Computed values

* amorphous In-Ga-Zn oxide (In:Ga:Zn = 1:2:1), O atom (bonded to 2 Ga and 1 Zn; 3.19 Å from the defect) at an O vacancy (charge +2; the missing O was bonded to 2 Ga and 1 Zn; nearest metals Ga at 1.9 Å, Zn at 2.3 Å, Ga at 2.6 Å, Zn at 3.2 Å and Zn at 3.2 Å): HSE06 on r2SCAN geometries (remark: such values missed their lab check; a learned potential made the glass) quadrupole coupling C_Q of ¹⁷O 5.87 MHz
* amorphous Ga-Zn oxide (Ga:Zn = 2:1), O atom (bonded to 2 Ga and 1 Zn; 2.73 Å from the defect) at an O vacancy holding one H (charge +1; as H on metal; the missing O was bonded to 2 Ga and 1 Zn; nearest metals Ga at 2.1 Å, Zn at 2.4 Å, Ga at 2.5 Å, Ga at 2.6 Å and Zn at 3.2 Å): HSE06 on r2SCAN geometries (remark: such values missed their lab check; a learned potential made the glass) quadrupole coupling C_Q of ¹⁷O 4.59 MHz